DFT results

We ran r2SCAN meta-GGA on LiAgIn2Se4 (space group I-4) (carriers: holes, per-atom: 0.1) and found that its superconducting temperature with 0.1 holes per atom in r2SCAN is 0.8 K, its superconducting temperature by anisotropic theory with 0.1 holes per atom in r2SCAN is 0.8 K, its electron-phonon coupling λ with 0.1 holes per atom in r2SCAN is 0.54 and its logarithmic mean energy of the phonons that couple with 0.1 holes per atom in r2SCAN is 5.4 meV. We ran r2SCAN meta-GGA on orthorhombic beryllium silicon nitride (carriers: holes, per-atom: 0.1) and found that its superconducting temperature with 0.1 holes per atom in r2SCAN is 13.4 K, its superconducting temperature by anisotropic theory with 0.1 holes per atom in r2SCAN is 13.7 K, its electron-phonon coupling λ with 0.1 holes per atom in r2SCAN is 0.61 and its logarithmic mean energy of the phonons that couple with 0.1 holes per atom in r2SCAN is 51.3 meV. When MgAs2Te4 (space group #166) (carriers: holes, per-atom: 0.1) is calculated with r2SCAN meta-GGA, the superconducting temperature with 0.1 holes per atom in r2SCAN is 1.1 K, the superconducting temperature by anisotropic theory with 0.1 holes per atom in r2SCAN is 1.3 K, the electron-phonon coupling λ with 0.1 holes per atom in r2SCAN is 0.48 and the logarithmic mean energy of the phonons that couple with 0.1 holes per atom in r2SCAN is 9.8 meV. When Te3Se3 (space group #146) (carriers: holes, per-atom: 0.1) is calculated with r2SCAN meta-GGA, the superconducting temperature with 0.1 holes per atom in r2SCAN is 15.6 K, the superconducting temperature by anisotropic theory with 0.1 holes per atom in r2SCAN is 15.4 K, the electron-phonon coupling λ with 0.1 holes per atom in r2SCAN is 3.12 and the logarithmic mean energy of the phonons that couple with 0.1 holes per atom in r2SCAN is 5.2 meV. We ran r2SCAN meta-GGA on AgMg2InS4 (space group #65) (carriers: holes, per-atom: 0.1) and found that its superconducting temperature with 0.1 holes per atom in r2SCAN is 3.3 K, its superconducting temperature by anisotropic theory with 0.1 holes per atom in r2SCAN is 3.7 K, its electron-phonon coupling λ with 0.1 holes per atom in r2SCAN is 0.60 and its logarithmic mean energy of the phonons that couple with 0.1 holes per atom in r2SCAN is 13.8 meV. When YHS (space group #194) (carriers: holes, per-atom: 0.1) is calculated with r2SCAN meta-GGA, the superconducting temperature with 0.1 holes per atom in r2SCAN is 6.9 K, the superconducting temperature by anisotropic theory with 0.1 holes per atom in r2SCAN is 5.5 K, the electron-phonon coupling λ with 0.1 holes per atom in r2SCAN is 0.70 and the logarithmic mean energy of the phonons that couple with 0.1 holes per atom in r2SCAN is 19.8 meV. We ran r2SCAN meta-GGA on germanium disulfide (space group #164) (carriers: holes, per-atom: 0.1) (remark: the doped crystal may be unstable) and found that its superconducting temperature with 0.1 holes per atom in r2SCAN is 5.1 K, its superconducting temperature by anisotropic theory with 0.1 holes per atom in r2SCAN is 5.3 K, its electron-phonon coupling λ with 0.1 holes per atom in r2SCAN is 0.86 and its logarithmic mean energy of the phonons that couple with 0.1 holes per atom in r2SCAN is 7.9 meV. When indium monosulfide (space group #194) (carriers: holes, per-atom: 0.1) is calculated with r2SCAN meta-GGA, the superconducting temperature with 0.1 holes per atom in r2SCAN is 2.1 K, the superconducting temperature by anisotropic theory with 0.1 holes per atom in r2SCAN is 2.2 K, the electron-phonon coupling λ with 0.1 holes per atom in r2SCAN is 0.64 and the logarithmic mean energy of the phonons that couple with 0.1 holes per atom in r2SCAN is 7.2 meV. When Cu2ZnHfTe4 (space group #111) (carriers: holes, per-atom: 0.1) is calculated with r2SCAN meta-GGA, the superconducting temperature with 0.1 holes per atom in r2SCAN is 0.3 K, the superconducting temperature by anisotropic theory with 0.1 holes per atom in r2SCAN is 0.4 K, the electron-phonon coupling λ with 0.1 holes per atom in r2SCAN is 0.40 and the logarithmic mean energy of the phonons that couple with 0.1 holes per atom in r2SCAN is 8.5 meV. We ran r2SCAN meta-GGA on AgMg2ScS4 (space group #139) (carriers: holes, per-atom: 0.1) and found that its superconducting temperature with 0.1 holes per atom in r2SCAN is 2.6 K, its superconducting temperature by anisotropic theory with 0.1 holes per atom in r2SCAN is 2.8 K, its electron-phonon coupling λ with 0.1 holes per atom in r2SCAN is 0.56 and its logarithmic mean energy of the phonons that couple with 0.1 holes per atom in r2SCAN is 13.1 meV. When BiSbSe3 (space group R3m) (carriers: holes, per-atom: 0.1) is calculated with r2SCAN meta-GGA, the superconducting temperature with 0.1 holes per atom in r2SCAN is 6.1 K, the superconducting temperature by anisotropic theory with 0.1 holes per atom in r2SCAN is 6.2 K, the electron-phonon coupling λ with 0.1 holes per atom in r2SCAN is 0.95 and the logarithmic mean energy of the phonons that couple with 0.1 holes per atom in r2SCAN is 8.2 meV. When cadmium diphosphide (space group #98) (carriers: holes, per-atom: 0.1) is calculated with r2SCAN meta-GGA, the superconducting temperature with 0.1 holes per atom in r2SCAN is 5.6 K, the superconducting temperature by anisotropic theory with 0.1 holes per atom in r2SCAN is 6.3 K, the electron-phonon coupling λ with 0.1 holes per atom in r2SCAN is 0.75 and the logarithmic mean energy of the phonons that couple with 0.1 holes per atom in r2SCAN is 13.4 meV. When chalcopyrite-type BeSiP2 (carriers: holes, per-atom: 0.1) is calculated with r2SCAN meta-GGA, the superconducting temperature with 0.1 holes per atom in r2SCAN is 3.2 K, the superconducting temperature by anisotropic theory with 0.1 holes per atom in r2SCAN is 3.1 K, the electron-phonon coupling λ with 0.1 holes per atom in r2SCAN is 0.47 and the logarithmic mean energy of the phonons that couple with 0.1 holes per atom in r2SCAN is 34.3 meV. We ran r2SCAN meta-GGA on NaSbTe2 (space group #166) (carriers: holes, per-atom: 0.1) and found that its superconducting temperature with 0.1 holes per atom in r2SCAN is 1.3 K, its superconducting temperature by anisotropic theory with 0.1 holes per atom in r2SCAN is 1.6 K, its electron-phonon coupling λ with 0.1 holes per atom in r2SCAN is 0.54 and its logarithmic mean energy of the phonons that couple with 0.1 holes per atom in r2SCAN is 7.9 meV. When Si3Se (space group #63) (carriers: holes, per-atom: 0.1) is calculated with r2SCAN meta-GGA, the superconducting temperature with 0.1 holes per atom in r2SCAN is 2.3 K, the superconducting temperature by anisotropic theory with 0.1 holes per atom in r2SCAN is 7.3 K, the electron-phonon coupling λ with 0.1 holes per atom in r2SCAN is 0.52 and the logarithmic mean energy of the phonons that couple with 0.1 holes per atom in r2SCAN is 18.3 meV. When MgCdP4 (space group #22) (carriers: holes, per-atom: 0.1) is calculated with r2SCAN meta-GGA, the superconducting temperature with 0.1 holes per atom in r2SCAN is 6.7 K, the superconducting temperature by anisotropic theory with 0.1 holes per atom in r2SCAN is 7.3 K, the electron-phonon coupling λ with 0.1 holes per atom in r2SCAN is 0.81 and the logarithmic mean energy of the phonons that couple with 0.1 holes per atom in r2SCAN is 13.2 meV. We ran r2SCAN meta-GGA on Ca2TeSe (space group #166) (carriers: holes, per-atom: 0.1) and found that its superconducting temperature with 0.1 holes per atom in r2SCAN is 0.0 K, its superconducting temperature by anisotropic theory with 0.1 holes per atom in r2SCAN is 0.0 K, its electron-phonon coupling λ with 0.1 holes per atom in r2SCAN is 0.28 and its logarithmic mean energy of the phonons that couple with 0.1 holes per atom in r2SCAN is 8.5 meV. We ran r2SCAN meta-GGA on rock-salt calcium telluride (carriers: holes, per-atom: 0.1) and found that its superconducting temperature with 0.1 holes per atom in r2SCAN is 0.0 K, its superconducting temperature by anisotropic theory with 0.1 holes per atom in r2SCAN is 0.0 K, its electron-phonon coupling λ with 0.1 holes per atom in r2SCAN is 0.19 and its logarithmic mean energy of the phonons that couple with 0.1 holes per atom in r2SCAN is 8.9 meV. When rock-salt magnesium telluride (carriers: holes, per-atom: 0.1) is calculated with r2SCAN meta-GGA, the superconducting temperature with 0.1 holes per atom in r2SCAN is 0.9 K, the superconducting temperature by anisotropic theory with 0.1 holes per atom in r2SCAN is 0.9 K, the electron-phonon coupling λ with 0.1 holes per atom in r2SCAN is 0.47 and the logarithmic mean energy of the phonons that couple with 0.1 holes per atom in r2SCAN is 9.8 meV. When CuAlSi2P4 (space group #121) (carriers: holes, per-atom: 0.1) is calculated with r2SCAN meta-GGA, the superconducting temperature with 0.1 holes per atom in r2SCAN is 0.2 K, the superconducting temperature by anisotropic theory with 0.1 holes per atom in r2SCAN is 0.3 K, the electron-phonon coupling λ with 0.1 holes per atom in r2SCAN is 0.34 and the logarithmic mean energy of the phonons that couple with 0.1 holes per atom in r2SCAN is 19.1 meV. We ran r2SCAN meta-GGA on Y2AgInTe4 (space group #160) (carriers: holes, per-atom: 0.1) and found that its superconducting temperature with 0.1 holes per atom in r2SCAN is 0.5 K, its superconducting temperature by anisotropic theory with 0.1 holes per atom in r2SCAN is 0.5 K, its electron-phonon coupling λ with 0.1 holes per atom in r2SCAN is 0.45 and its logarithmic mean energy of the phonons that couple with 0.1 holes per atom in r2SCAN is 7.0 meV. We ran r2SCAN meta-GGA on GaAl2As3 (space group #119) (carriers: holes, per-atom: 0.1) and found that its superconducting temperature with 0.1 holes per atom in r2SCAN is 0.6 K, its superconducting temperature by anisotropic theory with 0.1 holes per atom in r2SCAN is 0.6 K, its electron-phonon coupling λ with 0.1 holes per atom in r2SCAN is 0.40 and its logarithmic mean energy of the phonons that couple with 0.1 holes per atom in r2SCAN is 16.1 meV. When Li2BiSbSe4 (space group #10) (carriers: holes, per-atom: 0.1) is calculated with r2SCAN meta-GGA, the superconducting temperature with 0.1 holes per atom in r2SCAN is 12.2 K, the superconducting temperature by anisotropic theory with 0.1 holes per atom in r2SCAN is 12.6 K, the electron-phonon coupling λ with 0.1 holes per atom in r2SCAN is 1.81 and the logarithmic mean energy of the phonons that couple with 0.1 holes per atom in r2SCAN is 6.9 meV. We ran r2SCAN meta-GGA on chalcopyrite copper aluminum ditelluride (carriers: holes, per-atom: 0.1) and found that its superconducting temperature with 0.1 holes per atom in r2SCAN is 0.0 K, its superconducting temperature by anisotropic theory with 0.1 holes per atom in r2SCAN is 0.0 K, its electron-phonon coupling λ with 0.1 holes per atom in r2SCAN is 0.22 and its logarithmic mean energy of the phonons that couple with 0.1 holes per atom in r2SCAN is 10.4 meV.